Relaxed structures from a DFT study of Ga on Si's site near the interface of SiO2 on the polar faces of GaN

They can include metastable forms and reference structures, such as a clean host or a free molecule. Learned potentials proposed many of the starting structures, and made any amorphous part.

A periodic cell (Ga80H6N75O73Si32, charge -1), relaxed in r2SCAN:
266
Lattice="11.4786 0 0 -0.4415 11.4701 0 0.483 -0.349 25.1699" pbc="T T T"
N 2.297 8.88 0.427
N 8.428 7.232 0.619
N 4.586 11.142 0.615
N 9.352 4.204 0.728
N 3.196 5.769 0.729
N 0.073 6.515 0.704
N 5.402 8.04 0.706
N 1.885 0.495 0.844
N 6.229 4.912 0.762
N 10.704 9.585 0.847
N 10.309 1.217 0.939
N 7.183 1.95 0.914
N 0.996 3.5 0.855
N 7.708 10.381 0.874
N 4.097 2.753 0.982
Ga 1.839 7.092 1.235
Ga 4.058 9.37 1.212
Ga 11.102 4.772 1.346
Ga 7.992 5.452 1.304
Ga 10.231 7.761 1.284
Ga 1.026 10.117 1.307
Ga 6.75 0.139 1.396
Ga 3.712 0.911 1.357
Ga 2.747 4.031 1.438
Ga 4.974 6.234 1.376
Ga 7.178 8.579 1.361
Ga 0.56 1.735 1.505
Ga 8.964 2.454 1.453
Ga 5.867 3.215 1.53
Ga 9.447 10.913 1.501
N 1.878 7.072 3.243
N 4.079 9.342 3.226
N 3.669 0.915 3.34
N 11.133 4.748 3.322
N 8.043 5.515 3.291
N 4.971 6.281 3.324
N 10.238 7.802 3.275
N 7.173 8.564 3.315
N 1.012 10.098 3.28
N 6.741 0.146 3.361
N 0.577 1.703 3.43
N 8.94 2.459 3.409
N 5.856 3.215 3.449
N 2.753 4.003 3.377
N 9.408 10.868 3.433
Ga 3.197 5.8 3.943
Ga 0.108 6.545 3.906
Ga 5.397 8.074 3.932
Ga 2.334 8.838 3.924
Ga 1.903 0.4 3.967
Ga 10.281 1.192 4.028
Ga 7.178 1.925 4.019
Ga 4.071 2.705 4.004
Ga 0.986 3.502 3.998
Ga 9.367 4.263 3.973
Ga 6.298 5.021 3.992
Ga 8.492 7.285 3.952
Ga 10.736 9.566 3.953
Ga 7.626 10.342 3.983
Ga 4.533 11.101 3.963
N 1.889 0.399 5.925
N 0.989 3.482 5.934
N 9.365 4.263 5.928
N 6.294 5.021 5.942
N 3.22 5.782 5.897
N 0.12 6.539 5.886
N 8.497 7.294 5.918
N 5.416 8.068 5.908
N 2.342 8.847 5.894
N 10.743 9.576 5.91
N 7.629 10.343 5.942
N 4.539 11.108 5.931
N 10.281 1.182 5.98
N 7.166 1.934 5.958
N 4.069 2.712 5.96
Ga 8.934 2.47 6.544
Ga 11.142 4.75 6.538
Ga 1.899 7.057 6.504
Ga 10.265 7.808 6.54
Ga 6.748 0.146 6.575
Ga 3.646 0.911 6.559
Ga 0.59 1.691 6.569
Ga 5.85 3.234 6.563
Ga 2.742 4.014 6.557
Ga 8.046 5.525 6.6
Ga 4.974 6.29 6.577
Ga 7.18 8.565 6.577
Ga 4.104 9.329 6.575
Ga 1.011 10.098 6.578
Ga 9.41 10.837 6.551
N 1.928 7.058 8.434
N 6.763 0.15 8.533
N 3.643 0.914 8.512
N 0.607 1.682 8.528
N 8.92 2.466 8.474
N 5.843 3.241 8.512
N 2.715 4.024 8.501
N 11.139 4.727 8.484
N 4.987 6.285 8.544
N 10.261 7.81 8.496
N 7.195 8.569 8.544
N 4.126 9.328 8.55
N 9.434 10.823 8.503
N 8.031 5.519 8.566
N 1.016 10.105 8.557
Ga 10.269 1.186 9.02
Ga 0.159 6.534 9.004
Ga 7.164 1.959 9.137
Ga 4.047 2.741 9.066
Ga 9.372 4.232 9.139
Ga 2.336 8.806 9.143
Ga 4.544 11.142 9.131
Ga 1.907 0.41 9.232
Ga 0.975 3.473 9.193
Ga 6.263 4.997 9.247
Ga 3.212 5.786 9.181
Ga 8.511 7.295 9.203
Ga 5.458 8.04 9.213
Ga 10.747 9.554 9.211
Ga 7.673 10.352 9.173
N 10.237 1.196 10.897
N 3.988 2.772 10.95
N 0.229 6.535 10.868
N 7.131 1.965 11.085
N 9.36 4.218 11.081
N 3.228 5.778 11.103
N 2.378 8.807 11.087
N 7.745 10.376 11.12
N 4.539 11.16 11.112
N 0.901 3.443 11.219
N 8.513 7.28 11.177
N 5.486 8.063 11.236
N 1.933 0.42 11.286
N 6.219 4.968 11.262
N 10.794 9.497 11.252
Ga 4.129 9.353 11.492
Ga 11.109 4.861 11.615
Ga 6.804 0.169 11.711
Ga 3.755 1.058 11.744
Ga 0.437 1.583 11.714
Ga 8.927 2.426 11.673
Ga 5.725 3.129 11.725
Ga 10.352 7.606 11.679
Ga 9.541 10.918 11.681
Ga 2.722 4.012 11.796
Ga 8.021 5.463 11.781
Ga 1.897 7.012 11.789
Ga 7.276 8.626 11.891
Ga 1.102 10.045 11.912
Ga 4.913 6.279 11.966
O 10.632 6.086 13.055
O 10.979 0.338 13.182
O 4.91 2.017 13.183
H 2.748 3.954 13.318
H 1.69 6.946 13.298
O 6.661 -0.186 13.445
O 8.937 1.979 13.43
O 8.199 5.333 13.569
O 1.513 9.773 13.642
O 7.437 8.927 13.684
O 4.79 6.395 13.787
Si 9.838 0.928 14.254
Si 9.626 5.594 14.254
Si 7.1 10.344 14.408
O 8.524 11.113 14.736
Si 4.996 2.408 14.785
O 6.089 3.628 14.819
O 10.195 4.231 14.886
Si 2.405 9.506 14.945
O 3.596 10.626 14.935
O 3.142 8.065 14.955
Si 3.934 6.664 15.136
O 3.534 2.884 15.273
O 2.837 5.46 15.331
O 9.677 6.797 15.33
O 10.603 1.679 15.459
O 5.473 1.19 15.721
O 1.015 3.486 15.668
O 6.132 10.224 15.714
Si 10.922 3.21 15.908
Si 2.533 3.983 15.919
O 7.426 5.813 16.027
Si 4.77 11.072 15.97
Si 6.821 4.29 16.121
O 1.528 9.659 16.271
O 4.807 6.758 16.532
Si 8.566 6.906 16.499
O 7.945 3.25 16.622
O 8.218 8.48 16.698
O 10.497 9.865 16.883
O 5.658 4.402 17.244
O 10.372 3.388 17.431
O 2.721 3.997 17.498
Si 0.511 9.628 17.505
Si 9.035 9.612 17.548
O 4.244 10.813 17.474
O 8.093 10.922 17.676
Si 5.313 5.887 17.833
O 9.152 6.433 17.923
Si 8.837 3.189 17.991
O 0.6 8.203 18.266
O 0.92 10.851 18.505
O 6.629 6.409 18.637
O 8.639 1.79 18.743
Si 2.784 4.82 18.875
O 4.13 5.722 18.909
Si 4.888 -0.124 18.996
Si 8.023 0.318 18.963
O 8.311 4.308 19.028
O 1.53 5.814 19.009
O 6.427 0.34 19.096
Si 8.142 5.93 19.114
O 9.386 9.196 19.077
O 4.002 1.221 19.212
Si 1.116 7.301 19.529
O 2.84 3.65 19.971
O 4.04 10.147 20.025
Si 1.189 -0.162 20.06
O 2.486 8.01 20.068
Si 3.152 2.103 20.284
O 8.13 11.122 20.328
O 11.114 -0.283 20.436
O 1.716 1.339 20.368
Si 9.421 10.144 20.421
O 8.505 6.481 20.545
O 11.506 7.132 20.673
Si 2.9 9.342 20.878
O 1.61 10.315 20.994
Ga 9.864 7.372 21.351
O 4.05 2.219 21.622
O 9.461 9.123 21.619
O 5.324 0.045 22.381
O 3.24 8.888 22.415
Si 4.854 1.512 22.813
O 9.853 6.722 23.125
O 5.728 8.961 23.416
O 1.089 7.715 23.542
O 6.081 2.258 23.575
O 4.857 4.432 23.558
O 8.359 4.395 23.645
O 11.126 4.448 23.594
O 2.27 5.161 23.576
O 1.1 1.21 23.743
O 9.71 2.187 23.679
O 7.013 6.547 23.709
Si 2.291 8.731 23.739
O 7.804 -0.253 23.808
O 4.32 6.905 23.804
O 1.721 10.258 23.836
Ga 5.617 10.701 23.791
O 3.677 1.144 23.941
Ga 0.624 5.963 23.864
O 8.291 8.617 23.904
O 9.935 10.639 23.912
Ga 6.587 4.043 23.967
Si 8.581 7.041 24.028
Ga 10.846 0.894 24.128
Si 9.775 3.74 24.065
Si 3.737 5.411 24.093
Si 5.772 7.56 24.098
Si 2.322 0.331 24.251
Si 8.452 10.158 24.259
H 1.477 3.109 25
H 11.119 9.339 24.998
H 7.647 1.579 25.056
H 4.649 2.434 25.136

A periodic cell (Ga80H6N75O73Si32, charge -1), relaxed in r2SCAN:
266
Lattice="11.4786 0 0 -0.4415 11.4701 0 0.483 -0.349 25.1699" pbc="T T T"
N 2.276 8.91 0.425
N 4.518 11.156 0.637
N 9.297 4.238 0.717
N 3.155 5.804 0.719
N 0.021 6.558 0.689
N 8.394 7.303 0.668
N 5.391 8.076 0.716
N 1.851 0.535 0.813
N 10.254 1.204 0.823
N 0.953 3.528 0.827
N 6.192 4.956 0.754
N 10.672 9.625 0.788
N 7.693 10.439 0.791
N 7.134 1.987 0.9
N 4.06 2.784 0.994
Ga 1.783 7.108 1.198
Ga 4.022 9.374 1.232
Ga 11.06 4.813 1.299
Ga 7.954 5.502 1.298
Ga 10.201 7.791 1.292
Ga 1 10.149 1.284
Ga 6.706 0.18 1.364
Ga 3.665 0.948 1.377
Ga 8.921 2.478 1.407
Ga 2.703 4.066 1.425
Ga 4.931 6.265 1.371
Ga 7.155 8.619 1.369
Ga 0.507 1.76 1.454
Ga 5.83 3.259 1.524
Ga 9.418 10.926 1.481
N 1.847 7.094 3.228
N 4.05 9.359 3.232
N 6.713 0.164 3.332
N 3.637 0.937 3.343
N 11.102 4.77 3.296
N 8.012 5.541 3.288
N 4.942 6.304 3.321
N 10.214 7.834 3.278
N 7.146 8.603 3.313
N 0.982 10.123 3.255
N 0.534 1.721 3.382
N 8.917 2.471 3.368
N 5.828 3.24 3.443
N 2.72 4.025 3.366
N 9.381 10.888 3.397
Ga 9.341 4.281 3.948
Ga 3.164 5.824 3.934
Ga 0.082 6.561 3.891
Ga 8.467 7.31 3.945
Ga 5.371 8.093 3.933
Ga 2.3 8.853 3.914
Ga 10.712 9.588 3.947
Ga 1.865 0.423 3.952
Ga 10.251 1.213 4.013
Ga 7.153 1.946 3.997
Ga 4.041 2.733 3.999
Ga 0.949 3.522 3.973
Ga 6.27 5.045 3.989
Ga 7.598 10.371 3.982
Ga 4.506 11.119 3.957
N 1.866 0.412 5.908
N 7.147 1.945 5.938
N 0.968 3.488 5.913
N 9.343 4.27 5.908
N 6.272 5.032 5.938
N 3.198 5.795 5.89
N 0.099 6.549 5.875
N 8.477 7.308 5.912
N 5.397 8.079 5.906
N 2.318 8.86 5.885
N 10.723 9.591 5.9
N 7.612 10.358 5.934
N 4.52 11.12 5.922
N 10.261 1.19 5.96
N 4.05 2.725 5.953
Ga 8.914 2.478 6.531
Ga 2.72 4.025 6.548
Ga 11.121 4.758 6.522
Ga 1.877 7.068 6.5
Ga 10.248 7.819 6.534
Ga 9.393 10.847 6.55
Ga 6.729 0.16 6.569
Ga 3.625 0.922 6.551
Ga 0.57 1.702 6.559
Ga 5.833 3.244 6.557
Ga 8.027 5.534 6.589
Ga 4.952 6.3 6.575
Ga 7.161 8.576 6.574
Ga 4.082 9.339 6.569
Ga 0.991 10.111 6.573
N 1.914 7.063 8.431
N 6.752 0.151 8.525
N 3.631 0.914 8.505
N 0.597 1.681 8.516
N 8.909 2.462 8.459
N 5.835 3.241 8.509
N 2.704 4.025 8.494
N 11.128 4.728 8.469
N 4.972 6.287 8.541
N 10.252 7.813 8.492
N 7.184 8.57 8.54
N 4.112 9.33 8.543
N 9.426 10.82 8.498
N 8.017 5.519 8.557
N 1.004 10.107 8.551
Ga 10.259 1.185 9.012
Ga 0.147 6.533 9.002
Ga 7.156 1.957 9.137
Ga 4.037 2.742 9.063
Ga 9.361 4.229 9.123
Ga 2.323 8.81 9.148
Ga 4.535 11.141 9.129
Ga 1.899 0.407 9.232
Ga 0.963 3.471 9.184
Ga 6.248 5 9.247
Ga 3.197 5.788 9.18
Ga 8.502 7.293 9.197
Ga 5.445 8.043 9.209
Ga 10.743 9.552 9.217
Ga 7.664 10.353 9.169
N 10.237 1.183 10.886
N 3.989 2.765 10.948
N 0.223 6.522 10.867
N 7.132 1.952 11.088
N 9.357 4.202 11.057
N 3.217 5.774 11.104
N 2.37 8.805 11.092
N 7.746 10.367 11.113
N 4.543 11.15 11.108
N 0.901 3.429 11.206
N 8.513 7.262 11.171
N 5.483 8.059 11.227
N 1.938 0.404 11.284
N 6.205 4.965 11.271
N 10.805 9.482 11.272
Ga 4.123 9.347 11.5
Ga 11.105 4.839 11.603
Ga 6.803 0.155 11.724
Ga 3.755 1.046 11.739
Ga 0.44 1.568 11.71
Ga 8.931 2.414 11.668
Ga 5.725 3.115 11.722
Ga 10.348 7.587 11.684
Ga 9.546 10.905 11.669
Ga 2.717 4.003 11.789
Ga 8.021 5.444 11.771
Ga 1.889 7.009 11.795
Ga 7.278 8.613 11.878
Ga 4.896 6.287 11.976
Ga 1.116 10.039 11.965
O 10.646 6.017 13.062
O 11.043 0.338 13.151
O 4.924 1.939 13.165
H 2.751 3.94 13.31
H 1.684 6.977 13.306
O 8.982 1.953 13.421
O 8.219 5.245 13.545
O 6.246 11.225 13.453
O 7.481 8.88 13.668
O 1.65 9.791 13.681
O 4.702 6.527 13.782
Si 9.893 0.9 14.231
Si 9.634 5.512 14.254
Si 7.17 10.299 14.397
O 8.6 11.065 14.674
Si 5.014 2.305 14.776
O 6.136 3.498 14.82
O 10.19 4.161 14.931
Si 2.407 9.5 15.076
O 3.709 10.479 15.095
O 3.539 2.788 15.222
Si 3.896 6.639 15.188
O 2.984 7.985 15.204
O 2.869 5.37 15.315
O 9.671 6.718 15.322
O 10.65 1.617 15.453
O 5.497 1.116 15.739
O 1.03 3.437 15.702
O 6.282 10.203 15.753
Si 10.94 3.141 15.939
Si 2.567 3.895 15.902
O 7.482 5.604 16.019
Si 4.902 10.998 16.06
Si 6.867 4.095 16.155
O 1.478 9.875 16.339
O 4.855 6.647 16.532
Si 8.588 6.722 16.523
O 7.942 3.016 16.704
O 8.196 8.268 16.787
O 10.448 9.693 16.992
O 5.683 4.259 17.244
O 10.384 3.247 17.466
O 2.829 3.885 17.467
Si 0.478 9.648 17.589
O 4.524 10.77 17.608
Si 5.379 5.759 17.817
Si 9.061 9.28 17.763
O 9.212 6.124 17.887
Si 8.872 2.969 18.058
O 8.155 10.59 18.074
O 0.849 8.228 18.268
O 6.71 6.24 18.621
O 0.649 10.876 18.672
O 8.794 1.565 18.84
Si 2.864 4.731 18.83
O 4.219 5.61 18.915
O 1.638 5.758 18.892
Si 5.092 -0.196 19.145
O 8.308 4.077 19.095
Si 8.199 5.707 19.115
O 9.48 8.641 19.13
Si 8.225 0.113 19.291
O 4.243 1.19 19.256
O 6.626 0.154 19.481
Si 1.282 7.232 19.487
O 2.87 3.565 19.928
O 2.661 7.843 20.127
O 4.101 10.077 20.104
Si 1.263 -0.197 20.239
Si 3.348 2.075 20.286
O 1.999 1.21 20.492
O 8.631 6.309 20.517
O 0.136 7.035 20.569
Ga 9.907 7.61 20.566
O 8.381 11.125 20.745
Si 2.983 9.215 20.909
O 11.339 -0.03 21.029
O 1.627 10.091 20.964
Si 9.663 10.553 21.548
O 4.253 2.345 21.592
O 9.86 9.016 21.702
O 5.193 0.066 22.448
O 3.311 8.843 22.472
Si 4.865 1.585 22.851
O 9.586 10.919 23.294
O 10.052 6.657 23.374
O 5.847 8.988 23.437
O 6.104 2.275 23.632
O 11.174 4.345 23.645
O 4.785 4.413 23.586
O 8.317 4.435 23.618
O 2.198 5.348 23.573
O 1.041 7.832 23.574
O 1.054 1.199 23.686
O 9.586 2.23 23.663
O 7.117 6.638 23.72
Si 2.29 8.77 23.747
O 7.621 -0.201 23.846
Ga 0.417 6.074 23.78
O 4.403 6.899 23.799
O 8.485 8.686 23.835
O 1.817 10.335 23.779
Ga 5.447 10.682 23.841
O 3.603 1.322 23.916
Ga 10.801 1.012 24.044
Si 9.732 3.789 24.042
Ga 6.551 4.082 23.964
Si 8.705 7.089 24.042
Si 3.685 5.458 24.072
Si 5.829 7.573 24.107
Si 2.319 0.4 24.223
Si 8.297 10.213 24.182
H 11.148 9.254 24.932
H 7.569 1.631 25.042
H 1.43 3.18 24.97
H 4.6 2.469 25.149

A periodic cell (Ga80H6N75O73Si32, charge -1), relaxed in HSE06:
266
Lattice="11.4786 0 0 -0.4415 11.4701 0 0.483 -0.349 25.1699" pbc="T T T"
N 2.334 8.847 0.444
N 8.473 7.163 0.644
N 4.655 11.115 0.584
N 9.395 4.152 0.731
N 3.237 5.725 0.732
N 0.127 6.475 0.734
N 5.427 7.992 0.724
N 6.266 4.866 0.776
N 10.719 9.547 0.832
N 1.923 0.449 0.856
N 10.324 1.143 0.898
N 7.208 1.905 0.916
N 1.02 3.451 0.87
N 4.126 2.714 0.982
Ga 4.11 9.353 1.214
N 7.656 10.327 1.171
Ga 3.759 0.865 1.343
Ga 8.03 5.397 1.323
Ga 1.893 7.059 1.264
Ga 10.263 7.729 1.3
Ga 1.035 10.08 1.315
Ga 8.994 2.389 1.444
Ga 2.773 3.984 1.446
Ga 11.135 4.728 1.371
Ga 5.012 6.192 1.393
Ga 7.205 8.56 1.385
Ga 6.781 0.093 1.457
Ga 0.57 1.674 1.497
Ga 5.896 3.169 1.545
Ga 9.393 10.841 1.455
N 4.102 9.316 3.23
N 3.682 0.882 3.334
N 11.154 4.716 3.335
N 8.068 5.465 3.303
N 4.985 6.242 3.335
N 1.905 7.038 3.257
N 10.262 7.764 3.283
N 1.034 10.059 3.283
N 6.721 0.151 3.428
N 0.589 1.67 3.422
N 8.961 2.419 3.402
N 2.771 3.968 3.381
N 7.181 8.475 3.364
N 9.458 10.841 3.436
N 5.872 3.189 3.459
Ga 0.129 6.514 3.913
Ga 5.411 8.036 3.947
Ga 2.359 8.81 3.925
Ga 7.644 10.306 3.882
Ga 1.915 0.368 3.956
Ga 10.297 1.147 4.027
Ga 7.195 1.904 4.039
Ga 4.088 2.668 4.003
Ga 1.004 3.462 3.996
Ga 9.387 4.216 3.977
Ga 6.316 4.99 3.999
Ga 3.217 5.761 3.953
Ga 8.513 7.238 3.966
Ga 10.751 9.538 3.952
Ga 4.538 11.075 3.986
N 1.895 0.375 5.919
N 0.999 3.454 5.933
N 9.376 4.234 5.932
N 6.303 4.997 5.949
N 3.228 5.754 5.904
N 0.132 6.511 5.892
N 8.513 7.26 5.932
N 5.415 8.04 5.924
N 2.351 8.82 5.897
N 10.754 9.545 5.915
N 7.637 10.316 5.907
N 10.289 1.159 5.984
N 7.178 1.92 5.976
N 4.078 2.686 5.961
N 4.536 11.08 5.952
Ga 6.764 0.114 6.548
Ga 8.945 2.445 6.547
Ga 11.151 4.723 6.533
Ga 1.908 7.031 6.503
Ga 10.275 7.782 6.54
Ga 9.406 10.808 6.525
Ga 3.648 0.887 6.557
Ga 0.595 1.664 6.562
Ga 5.856 3.212 6.564
Ga 2.749 3.987 6.553
Ga 8.055 5.498 6.601
Ga 4.982 6.264 6.58
Ga 7.191 8.549 6.55
Ga 4.108 9.302 6.582
Ga 1.017 10.074 6.568
N 1.926 7.04 8.435
N 6.763 0.133 8.521
N 3.639 0.899 8.512
N 0.605 1.665 8.525
N 8.921 2.452 8.479
N 5.838 3.226 8.515
N 2.713 4.006 8.499
N 11.138 4.71 8.482
N 4.985 6.265 8.547
N 10.262 7.792 8.499
N 7.194 8.553 8.532
N 9.431 10.805 8.491
N 8.027 5.501 8.57
N 4.123 9.309 8.562
N 1.015 10.088 8.551
Ga 10.266 1.165 9.005
Ga 0.157 6.515 8.996
Ga 7.16 1.941 9.121
Ga 4.044 2.725 9.059
Ga 9.37 4.218 9.133
Ga 2.328 8.79 9.135
Ga 4.546 11.131 9.113
Ga 1.903 0.393 9.218
Ga 0.972 3.456 9.184
Ga 6.259 4.981 9.246
Ga 3.21 5.768 9.175
Ga 8.505 7.282 9.189
Ga 5.462 8.021 9.199
Ga 10.742 9.542 9.192
Ga 7.67 10.336 9.154
N 10.227 1.188 10.885
N 3.977 2.761 10.944
N 0.215 6.524 10.863
N 7.116 1.959 11.075
N 9.349 4.214 11.078
N 3.216 5.767 11.101
N 2.366 8.801 11.084
N 7.736 10.371 11.109
N 4.528 11.153 11.102
N 0.887 3.436 11.214
N 8.499 7.275 11.17
N 5.479 8.053 11.226
N 10.783 9.493 11.24
N 1.921 0.412 11.273
N 6.204 4.96 11.27
Ga 4.122 9.342 11.45
Ga 8.914 2.417 11.65
Ga 11.094 4.855 11.604
Ga 6.793 0.161 11.686
Ga 3.737 1.046 11.72
Ga 0.427 1.579 11.693
Ga 5.709 3.119 11.715
Ga 10.338 7.606 11.654
Ga 9.533 10.914 11.662
Ga 2.708 4 11.786
Ga 8.009 5.459 11.77
Ga 1.884 7.004 11.773
Ga 7.265 8.625 11.877
Ga 1.089 10.041 11.893
Ga 4.895 6.278 11.962
O 10.605 6.101 13.047
O 10.961 0.357 13.174
O 4.852 2.046 13.199
H 2.73 3.938 13.316
H 1.664 6.945 13.287
O 6.653 -0.145 13.431
O 8.934 2.003 13.414
O 8.175 5.342 13.566
O 1.477 9.806 13.638
O 7.401 8.957 13.672
O 4.707 6.447 13.785
Si 9.82 0.947 14.235
Si 9.598 5.617 14.238
Si 7.081 10.378 14.387
O 8.508 11.133 14.722
Si 4.937 2.434 14.794
O 6.019 3.666 14.822
O 10.181 4.272 14.889
Si 2.354 9.54 14.941
O 3.578 10.618 14.933
O 3.03 8.076 14.987
Si 3.847 6.691 15.129
O 3.499 2.913 15.349
O 2.777 5.47 15.334
O 9.606 6.823 15.318
O 10.551 1.704 15.462
O 5.422 1.21 15.721
O 0.976 3.474 15.668
O 6.122 10.269 15.703
Si 10.881 3.232 15.898
Si 2.471 4.009 15.949
O 7.304 5.913 15.999
Si 4.746 11.088 15.957
Si 6.734 4.378 16.096
O 1.476 9.758 16.263
O 4.708 6.801 16.534
Si 8.486 6.95 16.466
O 7.905 3.399 16.599
O 8.177 8.524 16.726
O 10.474 9.839 16.982
O 5.58 4.457 17.234
O 10.327 3.441 17.421
O 2.563 4.089 17.539
Si 0.517 9.626 17.526
O 4.234 10.811 17.466
Si 8.998 9.623 17.593
O 8.1 10.958 17.697
Si 5.211 5.931 17.825
O 9.055 6.463 17.894
Si 8.787 3.294 17.958
O 0.677 8.171 18.214
O 6.529 6.449 18.631
O 0.897 10.815 18.574
O 8.541 1.88 18.655
Si 7.983 0.409 18.913
Si 2.711 4.837 18.948
O 4.037 5.766 18.909
Si 4.87 -0.147 18.99
O 8.268 4.371 19.047
O 6.403 0.34 19.087
Si 8.039 5.984 19.082
O 3.964 1.175 19.228
O 1.452 5.806 19.245
O 9.288 9.227 19.166
Si 1.089 7.36 19.571
O 2.883 3.628 19.991
O 4.075 10.111 20.022
Si 1.222 -0.172 20.119
O 2.45 8.042 20.13
O 8.607 -0.138 20.301
Si 3.156 2.077 20.316
O 1.689 1.353 20.38
Si 9.35 10.268 20.405
O 8.385 6.602 20.495
O 11.376 7.446 20.628
O 10.718 11.085 20.552
Si 2.946 9.351 20.931
O 1.701 10.377 21.053
Ga 9.762 7.34 21.347
O 4.073 2.127 21.64
O 9.087 9.297 21.706
O 5.445 -0.004 22.414
O 3.298 8.883 22.45
Si 4.906 1.434 22.834
O 9.807 6.725 23.053
Si 8.777 9.969 23.271
O 5.845 8.909 23.411
O 7.617 11.033 23.438
O 4.946 4.439 23.542
O 1.177 7.645 23.533
O 6.112 2.216 23.59
O 9.806 2.181 23.645
O 11.134 4.497 23.591
O 2.357 5.08 23.571
O 10.19 10.609 23.622
O 8.402 4.359 23.655
O 7.076 6.559 23.733
O 1.169 1.198 23.781
O 4.358 6.887 23.816
Si 2.347 8.693 23.779
Ga 5.851 10.656 23.78
O 3.736 1.054 23.949
Ga 0.756 5.899 23.934
O 1.742 10.206 23.857
Ga 6.641 3.988 23.995
Ga 10.896 0.851 24.117
Si 9.826 3.72 24.076
Si 3.811 5.377 24.106
Si 8.626 7.016 24.087
Si 5.813 7.53 24.131
O 8.498 8.621 24.072
Si 2.364 0.279 24.27
H 1.504 3.048 25.018
H 11.143 9.293 24.985
H 7.662 1.546 25.064
H 4.684 2.393 25.139
